Computed values

compound & space group & case & method & theoretical bandgap [eV] \\
\hline
Ti2TaMo3 & P3m1 & - & hybrid DFT (HSE06) & 0.0 \\
Al5PAs4 & I-4 & - & evGW0@PBEsol & 2.0 \\
KPN2 & Fd-3m & - & MN12-SX & 3.7 \\
AlIn$_3$P$_3$Sb & Pm & - & DFT (r2SCAN) & 0.6 \\
Sc$_2$Cd & P6$_3$/mmc & - & DFT-PBEsol & 0.0 \\
MgTl2Se4 & P-42m & - & hybrid DFT (HSE06) & 1.0 \\
SrZn$_3$O$_4$ & Pm$\bar{3}$m & - & vdW-DF-C09 & 0.0 \\
CaSn2Se3 & P-3m1 & - & hybrid DFT (HSE06) & 0.7 \\
Zn5S4Te & P3m1 & -3% uniaxial strain along [1-100] & rev-vdW-DF2 & 0.0 \\
In$_3$GaP$_2$Sb$_2$ & C2 & (100) in-plane biaxial strain of +3% & DFT-PBEsol & 0.0 \\
Pb2TeBr2 & R-3m & on the lattice of Pb2TeI2 & hybrid DFT (HSE06) & 2.3 \\
Ag4Cu & Fmmm & - & HSE12s & 0.0 \\
TiMo$_2$Ga & P4/mmm & - & vdW-DF-cx & 0.0 \\
Cd$_5$Sn$_3$Se$_8$ & R$\bar{3}$m & (0001) in-plane biaxial strain of +3% & LDA (VWN) & 0.0 \\
V$_2$Nb$_2$CN$_3$ & P4mm & - & DFT (r2SCAN) & 0.0 \\
B$_2$NP & Pmc2$_1$ & (100) in-plane biaxial strain of -3.6% & DFT-PBEsol & 0.4 \\